At the LDA level, AuAlZn (space group #129) (1/1 superlattice) shows a calculated energy band gap of 0.00 eV.

At the r²SCAN+rVV10 level, Y2H2ClI3 (space group #156) shows a hole effective mass (harmonic mean over directions) of 1.130 m_e.

At the PET-OMAD-S (machine-learned potential) level, Y6Ru4ZnCd (space group #123) (1/1 superlattice) shows a bulk elastic modulus of 87 GPa.

According to PBEsol, Cu5Sn (space group #155) has an enthalpy of formation of 0.01 eV/atom.

According to TM, Nb2NiPt (space group #25) (1/1 superlattice) has an enthalpy of formation of -0.36 eV/atom.

According to r2SCAN, Nb2Ta2AlGa (space group #187) (1/1 superlattice) has an enthalpy of formation of -0.22 eV/atom.

At the r²SCAN+rVV10 level, Ca4CdSnPb (space group #160) (1/1 superlattice) (remark: doubtful: it includes the strain energy of another functional's geometry) shows an enthalpy of formation of -0.62 eV/atom.

At the r2SCAN level, LaYCd6 (space group #129) (2/2 superlattice) (remark: doubtful: it includes the strain energy of another functional's geometry) shows an enthalpy of formation of -0.33 eV/atom.